| crystal | space group | system | functional | remark | result |
|---|---|---|---|---|---|
| SiO2 on the polar faces of 4H-SiC | - | Si atom (bonded to 3 C at 1.87 to 2.01 Å; 1.8 Å from the defect's centre; 3.5 Å into the 4H-SiC from the interface at the Si face (0001) of 4H-SiC) at a C vacancy (charge 0; 3.8 Å into the 4H-SiC from the interface at the Si face (0001) of 4H-SiC) in a stack | HSE06 ΔSCF | atoms' shifts narrowly missed their lab check; one small model of the interface; the frozen core made Si's shifts 12% too large in test molecules | EB(Si 2p) − ⟨EB⟩(Si 2p inside defect-free 4H-SiC) -0.09 eV |
| hexagonal NbB2 (niobium diboride) | P6/mmm, hexagonal | Rh hopping between interstitial positions | r²SCAN | - | μ(Rh) in the lowest-energy state 0 μ_B; relaxation volume in the lowest-energy state 23.0 Å³; d_min(Rh-B) in the lowest-energy configuration 1.99 Å |
| protolytic elimination of CH4 from B(CH3)3 + HBr to form BBr(CH3)2 in the gas phase | - | - | transition-state theory with Eckart tunneling on PBE0-D3(BJ)//ωB97X-D3(BJ) | the same calculation in ωB97M-V missed its lab check on rates | log10 of the high-pressure-limit rate constant (cm³ molecule⁻¹ s⁻¹) at 100 °C -21.0; log10 of the high-pressure-limit rate constant (cm³ molecule⁻¹ s⁻¹) at 200 °C -19.4; log10 of the high-pressure-limit rate constant (cm³ molecule⁻¹ s⁻¹) at 300 °C -18.3; log10 of the high-pressure-limit rate constant (cm³ molecule⁻¹ s⁻¹) at 400 °C -17.4 |
| α-cristobalite SiO2(101) with a surface NH2 density of 4.9 nm⁻² | - | etch step (*O)3Si(NH2) + HF(g) + H2O(g) → (*O)2SiF(NH2) + *OH + H2O(g) (HF breaking the Si-O back bond, with H2O as the proton's relay), 1.63 nm² supercell | HSE06-D3(BJ)//r²SCAN+rVV10 with a CCSD(T) cluster correction | r2SCAN+rVV10 missed its lab check on barriers; a lower path may exist; the surface is metastable, as it has a lower form | forward barrier from the adsorbed state 1.67 eV; barrier height relative to the separated reactants 0.52 eV; reverse activation barrier with respect to the adsorbed final state 0.57 eV |
| a-LaAlO3 | - | reaction Al-O + NH3 → Al-NH2 + H-O of one molecule with one Al-O bond, at the TS of a bond of 1.76 Å taken as typical, attacked Al having 4 O neighbours, leaving O having 2 Al and 1 La neighbours at 120° and 134° from the bond | r²SCAN+rVV10 | a learned potential made the glass; other bonds change too; the attacked bond doesn't fully break | imaginary frequency (rest of the glass fixed) 743 cm⁻¹; Al(attacked)–O(leaving) distance 1.90 Å; distance from the molecule-derived N to the attacked Al site 2.08 Å; interatomic distance between the reacting molecule's N and the migrating H 1.21 Å; d(O_leaving–H_transferred) 1.24 Å |
| a-Al2O3-coated a-SiO2 | - | Si atom (bonded to 1 H at 1.46 Å and 3 O at 1.59 to 1.69 Å; bonded to the added H; 0.1 Å into the amorphous Al2O3 from the interface) at an O vacancy with added 2 H (charge +2; 0.4 Å into the amorphous Al2O3 from the interface) in a stack | r²SCAN ΔSCF on HSE06 geometries | atoms' shifts narrowly missed their lab check; one small model of the interface; includes a wider rearrangement of the stack; the frozen core made Si's shifts 12% too large in test molecules; includes this model's interface dipole | silicon 2p binding energy minus its average over the interior of the amorphous SiO2 lacking the defect 0.35 eV |
| gas-phase dissociation La(vinyl)3 → La(vinyl)2 + C2H3 | - | - | B2GP-PLYP-D3(BJ)//ωB97X-D3(BJ) | not checked against measurements | BDE(0 K) 3.36 eV |
| Cl/Si0.5Ge0.5(100)-(2×1) with two Cl per dimer, one on each atom | - | C atom (in C4H10Ga; bonded to 2 H, C and Ga; one of 2 alike) of reacted GaEt3 (split into C4H10ClGa (with Cl from the slab, on Cl) and C2H5 (on Ge)), adsorption density 0.82 nm⁻² | r²SCAN ΔSCF on r²SCAN+rVV10 geometries | its lab check passed, but had no case like this; one random arrangement of the alloy; other products may be lower | C 1s BE (vs. E_vac of the adsorbate-free surface, one-point calibration to experiment) 289.13 eV |
| TiN(100) with one Ti at 2.2 Å depth replaced by I | - | - | r²SCAN+rVV10 on rescaled rev-vdW-DF2 geometries | the same calculation in rev-vdW-DF2 missed its lab check on pure metals; run without spin, though it may be magnetic; metastable, as the impurity lies over 1 eV lower away from the site | incorporation energy of I in place of Ti (I supplied by gaseous HI minus ½ H2, displaced atom going to crystalline Ti) 12.91 eV; seg. energy (ref. like site at depth 4.2 Å, negative favors this site) 0.91 eV |
| layer of atomic N on the ferromagnetic Ni(111) surface | - | N areal density 4.2 atoms nm⁻² | BEEF-vdW on rescaled rev-vdW-DF2 geometries | the same calculation in rev-vdW-DF2 missed its lab check on pure metals | layer adsorption energy per N atom, referenced to NH3(g) minus 3/2 H2(g), exothermic negative 0.85 eV |
| monoclinic hafnium(IV) oxide | P2_1/c, monoclinic | Al–Lu complex (AlHf–LuHf), charge -1, spin 1/2, about C1 symmetry, nucleus: Lu with 7 O at 2.13 to 2.57 Å, part of the defect, 2.57 Å from the atom with the most spin | HSE06 | this charge is never the stable one; the isotropic part lacks core polarization | smallest-magnitude principal ¹⁷⁵Lu hyperfine value 26.7 MHz; principal ¹⁷⁵Lu hyperfine value (middle in size) 26.9 MHz; principal ¹⁷⁵Lu hyperfine value (largest in size) 55.8 MHz |
| α-aluminum(III) oxide | R-3c, rhombohedral | Rh interstitial (Rh_{i}), charge +2, spin 1/2, about Ci symmetry, nucleus: Al with 6 O at 1.81 to 2.08 Å, 2.86 Å from the atom with the most spin, mean of 2 alike | HSE06 | the isotropic part lacks core polarization | principal ²⁷Al hyperfine coupling of smallest magnitude -0.46 MHz; intermediate-magnitude principal value of the ²⁷Al hyperfine tensor -2.20 MHz; principal ²⁷Al hyperfine coupling of largest magnitude -2.43 MHz |
| β-Ga2O3 | C2/m | Ti on Ga's site next to Zn on Ga's site, in its lowest form at each charge | r²SCAN | not checked against measurements | defect relaxation volume in charge state -1 at EF = E_VBM 6.5 Å³; relaxation volume for q = -1, EF at the CBM -0.7 Å³ |
| amorphous Ga-Zn mixed oxide with a molar Ga-to-Zn ratio of 1:1 | - | O atom (bonded to 1 Ga and 2 Zn; 2.62 Å from the defect) at interstitial H (charge -1; as H on metal; nearest metals Zn at 1.7 Å, Zn at 1.7 Å, Zn at 2.8 Å, Zn at 3.1 Å and Ga at 3.2 Å) | HSE06 on r²SCAN geometries | such values missed their lab check; a learned potential made the glass; usually not the lowest form at this charge; the sign means little, as η is near 1 | ¹⁷O C_Q 4.72 MHz |
| thermal ALD of Ru on Ru(10-11) from Ru(acac)3, then O3, then H2 | - | doses: 10 Pa for 2 s then 100 Pa for 10 s then 100 Pa for 10 s, with 5 s purges, acac: acetylacetonate | a mean-field microkinetic model on RPBE//rev-vdW-DF2 (worse than guessing on published processes) | this model missed its lab check; the precursor already loosens a ligand as it lands; the model has no sink for the precursor's carbon, so any that stays limits growth; saturation is unsure, as dense layers rebuild the surface; no growth of Ru; that may be false, as this functional puts deposition too far uphill | net GPC (Ru, 100 °C) 0.14 atoms/nm²; net GPC (Ru, 200 °C) 0.13 atoms/nm²; net GPC (Ru, 300 °C) -0.087 atoms/nm² |
| single Hf adatom on clean AlN(10-10) | - | - | transition-state theory on r²SCAN+rVV10 | this method missed its lab check on barriers; the adatom is metastable, as it's lower once it enters or rearranges the surface; assumes that the spin changes freely along the path | k_hop per path along the easiest direction (T = 25 °C) 4.4e-06 s⁻¹; k_hop per path along the easiest direction (T = 100 °C) 0.020 s⁻¹; k_hop per path along the easiest direction (T = 250 °C) 290 s⁻¹; k_hop per path along the easiest direction (T = 400 °C) 60000 s⁻¹ |